Within PET-OMat-S (machine-learned potential), TaSi2C3 in No. 156 is found to have a bulk modulus of 197 GPa.

Ta3TiC4 in No. 221 was studied in PBEsol, where its bulk modulus equals 329 GPa.

Within PET-MAD-S 1.6 (machine-learned potential), B2 CaCd in No. 221 is found to have a bulk modulus of 35 GPa.

Li2AuGe in F-43m was studied in PET-OMAD-S (machine-learned potential), where its bulk modulus equals 70 GPa.

2H-LiNbS2 was studied in PET-OMAD-S (machine-learned potential), where its bulk modulus equals 80 GPa.

PbSnSSe in No. 160 was studied in PET-OMAD-S (machine-learned potential), where its bulk modulus equals 53 GPa.

When KCl (Fm-3m) is measured, the bulk modulus is 18.1 GPa (sylvite, single crystal, 298 K, adiabatic). Within PBE, B1 potassium chloride is found to have a bulk modulus of 17 GPa.

TiTa2Ru3 in P4/mmm was studied in PBEsol, where its bulk modulus equals 259 GPa.